hydroxylated m-HfO2(-111) with terminal and bridging OH coverages of 2.3 and 2.3 nm⁻², surface O atom (bonded to 3 Hf, and to Ti of the adsorbate; 1.3 Å below the adsorbate-free surface's top heavy atom) beside the adsorbed product of the step O-H* + Ti(OiPr)4 → O-Ti(OiPr)3* + iPrOH, θ = 0.76 nm⁻² by r²SCAN on r²SCAN+rVV10 geometries (remark: the product may have lower forms) -> ground-state Bader charge of O -1.33 e, O Bader charge (core-hole state, incl. hole charge) -0.82 e
SiF4* → SiF3* + F* on the Si-terminated Mo3Si(110) surface by harmonic transition-state theory on optB88-vdW//rev-vdW-DF2 (remark: the same calculation in rev-vdW-DF2 missed its lab check on barriers) -> log10(kf/s⁻¹) at 200 °C 4.9, log10(kf/s⁻¹) at 300 °C 6.0, log10(kf/s⁻¹) at 400 °C 6.9, log10 of the site-normalized backward rate constant in s⁻¹ at unit coverages, 300 °C 2.4, log10 of the reactive sticking coefficient at 300 °C -6.5
bare Ru(0001), surface Ru atom (bonded to 9 Ru, and to O of the adsorbate; 0.1 Å above the adsorbate-free surface's top heavy atom; one of 2 alike) beside intact adsorbed MoO2Cl2, coverage 0.99 per nm² by RPBE ΔSCF on r²SCAN+rVV10 geometries (remark: its lab check passed, but had no case like this; partly dissociated, with a bond stretched by over 18%; at best metastable, as a reacted form is lower) -> Ru 3d5/2 binding energy (referenced to the Fermi level, calibrated to one measured line) 279.91 eV, XPS chemical shift of Ru 3d5/2 from the substrate component -0.08 eV
near-interfacial V_O defect with one N atom added, a-SiO2 on a-InGaZnO4, z = 1.3 Å into amorphous InGaZnO4, with z = 0 at interface 1 by HISS (remark: one site in one model; a lower structure may be missing; the passivant doesn't stay bonded at the defect; includes a wider rearrangement of the stack; an unsure charge correction; not checked against measurements) -> reaction energy for defect passivation using N2 molecules as source or sink of atoms, Fermi level at the middle of the amorphous InGaZnO4 band gap (exothermic negative) 2.62 eV, ΔE of the reaction defect + NH3 → passivated defect + 3/2 H2 at EF = midgap of amorphous InGaZnO4 (ΔE < 0 exothermic) 3.85 eV
NH2/NH-terminated amorphous Si3N4 (4.3 NH2/nm², 4.3 NH/nm²), reaction [C4H11O3Si]* + Mo(CO)6 → [C4H11O3Si]Mo(CO)5* + CO at a full inhibitor layer of butyltrihydroxysilane (bound by Si(nBu)(OH)3 + NH2* → SiC4H11O3* + NH3; 3.4 per nm²), less one molecule per cell,, supercell area of 1.16 nm² by r²SCAN+rVV10 (remark: not checked against measurements; its edge-sharing tetrahedra may be unusually reactive; one patch of a glass that a learned potential made; the reference layer relaxed to a lower form; the separated products may be too high; the slab has a lower form) -> E(separated products) − E(separated reactants) 0.33 eV
organosilicate glass (SiCOH) with two methyl groups to three Si (modelled as Si27C18O45H54), reaction Si-O + H2 → Si-H + H-O of one molecule with one Si-O bond, at one 1.64 Å bond picked as typical, with the attacked Si bonded to 3 O and 1 C, and the leaving O to 2 Si at an angle of 138° to the bond by rev-vdW-DF2 on r²SCAN+rVV10 geometries (remark: the same calculation in r2SCAN+rVV10 missed its lab check on reaction energies; the glass is a bond-switching model) -> ΔrE relative to the infinitely separated molecule and glass, negative if exoergic 1.09 eV
amorphous InGaZnO4 of low density (5.53 g/cm³), In atom (bonded to 6 O at 2.06 to 2.43 Å), defect-free, quenched sample 3 by LAK on r²SCAN geometries (remark: such values missed their lab check, which had only other elements; a learned potential made the glass) -> ¹¹⁵In quadrupole coupling C_Q (eQV_zz/h) -198 MHz
bare Pnma-NiSi(010) (shortest cell edge along b), reacted SiH2I2 (split into SiH2 (on Ni and Si), I (on Ni) and I (on Si)), θ = 0.89 nm⁻² by r²SCAN on r²SCAN+rVV10 geometries (remark: the thin slab distorts; the surface is metastable, as it has a lower form; other products may be lower) -> work function after adsorption 4.82 eV
α-cristobalite SiO2(101) surface with 4.9 single silanol groups/nm², reaction O-H* + BMe3 → O-BMe2* + CH4 (first ligand exchange), simulation cell of area 1.63 nm² by RPBE//r²SCAN+rVV10 (remark: r2SCAN+rVV10 missed its lab check on barriers) -> activation energy from the adsorbed state 1.07 eV, barrier height measured from the separated reactants 1.30 eV, Ea,rev (from adsorbed products) 2.33 eV, overall kinetic barrier (largest E_later − E_earlier over all pairs of states, counting desorption) 1.30 eV
amorphous In-Ga-Zn oxide (In:Ga:Zn = 1:3:6), O atom (bonded to 1 In, 1 Ga and 2 Zn at 1.86 to 2.44 Å), defect-free, quenched sample 3 by HSE06 on r²SCAN geometries (remark: such values missed their lab check; a learned potential made the glass) -> ¹⁷O QCC (C_Q) -2.20 MHz
gaseous C2H5I, name: iodoethane by CCSD(T)//ωB97X-D3(BJ) (remark: not checked against measurements) -> EA (adiabatic, anion made up of loosely associated fragments) 0.78 eV, vertical electron detachment energy of the weakly bound anionic fragment complex 3.07 eV
gaseous W(C6H9N2O)2O2 (C6H9N2O has SMILES CC(C)([O-])n1cccn1), from the crystal with space group Cc, 2 formula units per primitive cell, hypothetical packing copied from the Mo analogue by rev-vdW-DF2 -> dipole moment 8.40 D, ⟨W–O⟩ 1.860 Å, ⟨W–N⟩ 2.348 Å
N on O's site in amorphous In-Ga-Zn oxide (In:Ga:Zn = 10:1:1), charge 0, with N bonded to In at 2.14 Å, In at 2.15 Å, In at 2.25 Å, In at 2.28 Å by r²SCAN (remark: a learned potential made the glass) -> Bader charge q_Bader of that N -1.24 e
one Y atom on free-standing monolayer h-BN with a single N vacancy, where it lands from below by r²SCAN+rVV10 -> Y Bader charge 1.02 e, Y magnetic moment (Hirshfeld) 1.27 Bohr magnetons, total magnetization 2 Bohr magnetons, nearest-neighbor Y–B distance 2.43 Å, nearest-neighbor Y–N distance 2.57 Å
fluorosilicate glass (SiOF) with 7% F (modelled as Si36F8O68), one H2 molecule by r²SCAN+rVV10 (remark: not checked against measurements; the glass is a bond-switching model) -> overall permeation barrier along the optimal minimum-energy path (MEP) through the glass, referenced to the isolated gas species (5-cell median) 0.19 eV, ZPE-corrected permeation barrier (highest point on the lowest-barrier path through the glass, relative to the free gas, median of 5 cells) 0.29 eV, energy barrier for diffusion along the easiest path through the glass (highest point minus lowest-energy site, median of 5 supercells) 0.31 eV, median ZPE-corrected diffusion barrier over 5 cells, from the most stable site to the highest point of the easiest path through the amorphous network 0.37 eV
bare TiN(100), surface Ti atom (bonded to 5 N, and to C of the adsorbate; level with the adsorbate-free surface's top heavy atom) beside intact adsorbed acetone, coverage 0.86 per nm² by RPBE ΔSCF on r²SCAN+rVV10 geometries (remark: its lab check passed, but had no case like this) -> XPS chemical shift of Ti 2p3/2 from the substrate component 0.15 eV
Cl⁻ + SnCl·THF channel in gas-phase DEA to the adduct SnCl2·THF, thf: tetrahydrofuran by B2GP-PLYP-D3(BJ)//ωB97X-D3(BJ) (remark: not checked against measurements) -> thermochemical onset at 0 K 0.61 eV
amorphous In-Ga-Zn oxide (In:Ga:Zn = 3:1:2), In atom (neighbours O at 2.06, 2.12, 2.17, 2.20 and 2.25 Å; nearest metal Zn at 3.04 Å; 2.66 Å from the defect) at interstitial H (charge +1; as a hydroxyl; nearest metals Zn at 2.4 Å, In at 2.7 Å, In at 2.7 Å, In at 2.7 Å and Ga at 3.4 Å) by r²SCAN (remark: such values missed their lab check, which had only other elements; a learned potential made the glass) -> ¹¹⁵In quadrupole coupling C_Q (eQV_zz/h) -299 MHz, asymmetry parameter of the nuclear quadrupole interaction 0.75
gaseous Rh(C4H6)⁻, singlet, anion of: (butadiene)rhodium by ωB97X-D3(BJ) (remark: a ground state's spin is unsure) -> Hirshfeld partial charge on rhodium -0.12 e, Hirshfeld charge on the butadiene ligand -0.89 e
CH2COH(ads) → CHCOH(ads) + H(ads) on the Ni(111) surface by rev-vdW-DF2 (remark: the saddle is mainly another motion than the bond's breaking) -> transition-state C–H bond length for the bond being broken 1.21 Å, imaginary frequency of the transition state (magnitude, rigid slab) 54 cm^-1, net QTAIM charge on the adsorbate in the transition state -0.41 e, ZPVE correction to the forward barrier height -0.06 eV
intermediate species in the vapor-phase oxidative addition CuCl + SiH2Cl2 → Cu(SiH2Cl)Cl2, spin singlet, new bonds made and old ones not yet broken, off-path by PW6B95-D3(BJ)//ωB97X-D3(BJ) (remark: not checked against measurements) -> H − H(separated reactants) at 298 K -83.3 kJ/mol
substitutional Ta_Al in the a-Al2O3-based stack between TaN(001) electrodes, O excess 4.8 nm⁻², z = 2.4 Å from the electrode's outer plane, interface 1, 4 O coordination, 8.0×10¹³ cm⁻² by HSE (remark: one site in one model; includes a wider rearrangement of the stack; only its sign was checked against measurements) -> ΔSBH for electrons (positive = increase in effective work function) 0.04 eV
gaseous MoSCl4, name: tetrachlorosulfidomolybdenum by ωB97M-V//ωB97X-D3(BJ) (remark: not checked against measurements) -> IP_vert 10.76 eV, EA_vert 4.02 eV, EA_ad 4.29 eV, anion vertical detachment energy 4.41 eV
ZrN (Fm-3m), Cl interstitial, most stable site, Cl takes a site of N and pushes that atom out, Cl next to 4 N and 6 Zr, host N displaced off the lattice sites, Cl taken from HCl with release of H2 by r²SCAN+rVV10 on rescaled r²SCAN geometries (remark: not checked against measurements; the small cell strains the interstitial, raising its energy) -> solution energy without ZPE correction 7.25 eV, solution energy including r2SCAN zero-point energy 7.26 eV